Within DFT (PBE), CaO2 (calcium dioxide) (space group No. 191) is found to have a net spin moment of 0.00 μB/atom.